First-principles data

Calculations on Hf0.5Zr0.5O2 in the tetragonal P42/nmc phase with 3.12% anion-site N substitution and compensating vacancies on 1.56% of the O sites (on a (001) polar-phase template at 0% epitaxial strain, in its own energetically favored orientation, one Hf16Zr16O61N2 quasirandom configuration) with r2SCAN+rVV10 (remark: the tetragonal cell is distorted, and is tetragonal only on average) yield an effective coordination number of N of 3.8 and a mean bond length of N of 2.160 Å. Calculations on w-Al0.67Sc0.33N:Y with Y at 16.7% of cation sites ((0001)-oriented film at -2% biaxial strain, single Al24Sc16Y8N48 special quasirandom structure) with r2SCAN+rVV10 yield an effective coordination number of N of 3.6 and a mean bond length of N of 1.979 Å. With r2SCAN+rVV10, we obtain for cubic rocksalt (B1) AlN with zinc and hafnium substituting 8.33% and 8.33% of the cations, respectively (unstressed, disorder represented by a single Al40Zn4Hf4N48 quasirandom cell) an effective coordination number of N of 5.8 and a mean bond length of N of 2.051 Å. Calculations on wurtzite AlN with Mg on 12.5% of the cation sites and Mo on 4.17% of the cation sites (stress-free, one quasi-random Al40Mg6Mo2N48 cell) with r2SCAN+rVV10 yield an effective coordination number of N of 3.8 and a mean bond length of N of 1.901 Å. Calculations on wurtzite GaN with Be on 8.33% of the cation sites and Si on 8.33% of the cation sites (stress-free, one quasi-random Ga40Be4Si4N48 cell) with r2SCAN+rVV10 yield an effective coordination number of N of 3.8 and a mean bond length of N of 1.902 Å. Calculations on wurtzite AlN co-doped with Ga (8.33% of cation sites) and Lu (8.33% of cation sites) (unstressed, disorder represented by a single Al40Ga4Lu4N48 quasirandom cell) with r2SCAN+rVV10 yield an effective coordination number of N of 3.9 and a mean bond length of N of 1.910 Å. Calculations on rock-salt Al0.75Sc0.25N doped with 4.17 at.% Gd (cation basis) (unstressed, disorder represented by a single Al34Sc12Gd2N48 quasirandom cell) with r2SCAN+rVV10 yield an effective coordination number of N of 5.7 and a mean bond length of N of 2.096 Å. With r2SCAN+rVV10, we obtain for zinc blende Al0.75Sc0.25N with La on 12.5% of the cation sites (stress-free, one quasi-random Al30Sc12La6N48 cell) an effective coordination number of N of 3.5 and a mean bond length of N of 1.967 Å. Calculations on wurtzite Al0.75Sc0.25N doped with Hf (6.25% of cation sites), charge-compensated by cation vacancies (2.08% of cation sites) ((0001)-oriented film at +2% biaxial strain, single Al32Sc12Hf3N48 special quasirandom structure) with r2SCAN+rVV10 yield an effective coordination number of N of 3.7 and a mean bond length of N of 1.959 Å. Calculations on Al0.67Sc0.33N with 12.5% cation-site Ti doping compensated by 4.17% cation-site vacancies in the layered-hexagonal (h-BN-type) phase, layers held planar (unstressed, disorder represented by a single Al24Sc16Ti6N48 quasirandom cell) with r2SCAN+rVV10 yield an effective coordination number of N of 4.4 and a mean bond length of N of 2.016 Å. Calculations on t-phase HfO2 (P42/nmc) doped with 6.25% Nb (cation-site basis) and 3.12% N (anion-site basis) (unstressed, disorder represented by a single Hf30Nb2O62N2 quasirandom cell) with r2SCAN+rVV10 yield an effective coordination number of N of 2.5 and a mean bond length of N of 2.012 Å. With r2SCAN+rVV10, we obtain for zb-AlN:Zn,Ti with Zn on 25% and Ti on 25% of cation sites (unstressed, disorder represented by a single Al24Zn12Ti12N48 quasirandom cell) an effective coordination number of N of 3.8 and a mean bond length of N of 1.924 Å. With r2SCAN+rVV10, we obtain for wurtzite AlN co-doped with Mg (12.5% of cation sites) and Si (12.5% of cation sites) (unstressed, disorder represented by a single Al36Mg6Si6N48 quasirandom cell) an effective coordination number of N of 3.8 and a mean bond length of N of 1.875 Å. With r2SCAN+rVV10, we obtain for Al0.67Sc0.33N in the flat-layer P6_3/mmc-type hexagonal structure (planarity imposed), 16.7% of cation sites occupied by La (unstressed, disorder represented by a single Al24Sc16La8N48 quasirandom cell) an effective coordination number of N of 3.7 and a mean bond length of N of 2.037 Å. With r2SCAN+rVV10, we obtain for wurtzite AlN co-doped with Sr (12.5% of cation sites) and Ti (12.5% of cation sites) (unstressed, disorder represented by a single Al36Sr6Ti6N48 quasirandom cell) an effective coordination number of N of 3.5 and a mean bond length of N of 1.911 Å. With r2SCAN+rVV10, we obtain for layered hexagonal (held flat) Al0.83Sc0.17N with In on 4.17% of the cation sites (stress-free, one quasi-random Al38Sc8In2N48 cell) an effective coordination number of N of 4.5 and a mean bond length of N of 1.987 Å.